{"compound": "tetragonal Ge1 La1 N1 Pd1", "space_group": "P4/nmm, no. 129", "method": "PBEsol", "B_0 [GPa]": 132}
{"compound": "(100)-oriented tetragonal Fe1 Pd1 Si2 Y1 surface", "space_group": "I-4m2, no. 119", "system": "7.9 Å thick", "method": "SevenNet-l3i5 (machine-learned potential)", "E_surf [J m⁻²]": 1.44}
{"compound": "Al4B4N7P", "space_group": "Pm", "system": "Si substituting for B (site 3 of 4), 12.5% Si", "method": "r2SCAN-L", "remark": "doubtful: the k-mesh, or the interpolation on it, may be too coarse", "electronic density of states near the Fermi level (within about 0.4 eV) [states/eV per atom]": 0.026}
{"compound": "triclinic Ag6 Al2 Ga4 S7 Se5", "space_group": "P1, no. 1", "method": "SOGGA", "remark": "doubtful: it includes the strain energy of another functional's geometry", "E_f [eV per atom]": -0.49}
{"compound": "Au3In3Sb", "space_group": "R-3", "method": "MACE-MPA-0 (machine-learned potential)", "single-crystal elastic constant C44 [GPa]": 9.32, "Poisson's ratio ν_H in the Hill approximation": 0.436, "longitudinal wave speed c_L in a polycrystal [km s⁻¹]": 2.428, "isotropic aggregate V_S [km s⁻¹]": 0.816, "elastic Debye temperature θ_D [K]": 93.90}
{"compound": "monoclinic Ni5 Pd1 Sn1 Sr2", "space_group": "Cm, no. 8", "method": "PET-OMat-S (machine-learned potential)", "volume [Å3/atom]": 17.8}
{"compound": "KNaMg2P2", "space_group": "P4mm", "system": "neutral Mg vacancy, 24-atom cell", "method": "r2SCAN", "mean radial displacement of the defect's first coordination shell (positive outward) [Å]": 0.092, "largest displacement of a host atom [Å]": 0.172}
{"compound": "hexagonal Ga1 Zr2", "space_group": "P6_3/mmc, no. 194", "system": "neutral interstitial zirconium, periodic cell with 36 atoms", "method": "HSEsol", "electronic density of states near the Fermi level (within about 0.4 eV) [states/eV per atom]": 0.644}
{"compound": "tetragonal Fe1 Nb1 Ru2", "space_group": "P4/mmm, no. 123", "method": "mBEEF", "electronic density of states near the Fermi level (within about 0.2 eV) [states/eV per atom]": 0.548, "⟨v_F⟩ [10⁵ m/s]": 3.945, "near-E_F spin polarization [%]": -48.90, "max. atomic spin moment m_s [μ_B]": 3.354}
{"compound": "AlIn7Se8", "space_group": "Cm", "method": "rev-vdW-DF2", "electron band mass [mₑ]": 0.08}
{"compound": "(100)-oriented orthorhombic ordered Ga0.2Al0.8As0.2Sb0.8 surface", "space_group": "Imm2, no. 44", "system": "6.4 Å thick", "method": "HSE06", "VBM depth below vacuum [eV]": 5.37}
{"compound": "hexagonal pentatitanium trisilicide (Ti5Si3)", "space_group": "P6_3/mcm, no. 193", "method": "AM05", "electronic density of states near the Fermi level (within about 0.4 eV) [states/eV per atom]": 0.725}